With PBEsol, we obtain for a neutral Ti vacancy (site 3 of 3) in Ti3VSi2Ge2 (space group Pmmm) (32-atom cell, from the pure elements) a defect formation energy of 2.10 eV. With r2SCAN, we obtain for neutral Xe at an interstitial site (Xe(i)) in CaCsN3O6 (space group R3) (44-atom cell, from the pure elements) a defect formation energy of 2.68 eV. Calculations on a neutral Rh-on-Au antisite (Rh(Au)) in AuRhNb (space group I4mm) (27-atom cell, from the pure elements) with r2SCAN yield a defect formation energy of -0.29 eV. With rVV10, we obtain for neutral Cu at an interstitial site (Cu(i)) in Pt5SSe4Te5 (space group P3m1) (45-atom cell, from the pure elements) a defect formation energy of 0.95 eV.